r2SCAN gives CrCo₂Ni₂ (C2/m) (remark: doubtful) a density of states N(E) averaged over approximately EF ± 0.4 eV of 1.018 states/eV per atom, a spin polarization near EF of -51.97 %, a highest Γ-point phonon frequency of the simulation cell of 280.0 cm^-1, a maximum spin magnetic moment on a single atom of 2.456 μB and an energy of mixing ΔE_mix (reference states: CrCo₄ and CrNi₄, both in space group I4/m) of -12.95 meV atom⁻¹.
HSE06 predicts that Mg2Y2LuIn (P-3m1) has a density of states N(E) averaged over approximately EF ± 0.4 eV of 0.567 states/eV per atom, a highest Γ-point phonon frequency of the simulation cell of 240.1 cm^-1 and an energy of mixing ΔE_mix (reference states: Mg₂Y₃In and Mg₂Lu₃In, both in space group P-3m1) of -7.435 meV atom⁻¹.
TM gives Pd₂RhAl₃ (P-3m1) a density of states N(E) averaged over approximately EF ± 0.4 eV of 0.451 states/eV per atom and an energy of mixing ΔE_mix (reference states: RhAl and PdAl, both in space group Pm-3m) of 36.72 meV atom⁻¹.
rVV10 predicts that PdTeI₂ (P2₁/m) has a density of states N(E) averaged over approximately EF ± 0.4 eV of 0.265 states/eV per atom.
optB86b-vdW predicts that SrCaMg₃Ga (R3m) has a density of states N(E) averaged over approximately EF ± 0.4 eV of 0.649 states/eV per atom and an energy of mixing ΔE_mix (reference states: Ca₂Mg₃Ga and Sr₂Mg₃Ga, both in space group R-3m) of 3.461 meV atom⁻¹.
HISS gives Zr₄V₃CrGe₄ (C2/m) a density of states N(E) averaged over approximately EF ± 0.4 eV of 0.298 states/eV per atom.
r²SCAN+D3(BJ) predicts that Sc₂Li (P2₁/m) has a density of states N(E) averaged over approximately EF ± 0.4 eV of 1.243 states/eV per atom.
PBEsol predicts that ordered ScZr₀.₅Ti₀.₅In (P-3m1) has a density of states N(E) averaged over approximately EF ± 0.4 eV of 1.056 states/eV per atom, a spin polarization near EF of 7.78 %, a highest Γ-point phonon frequency of the simulation cell of 234.1 cm^-1, a maximum spin magnetic moment on a single atom of 1.257 μB and an energy of mixing ΔE_mix (reference states: ScZrIn and ScTiIn, both in space group P63/mmc) of -1.887 meV atom⁻¹.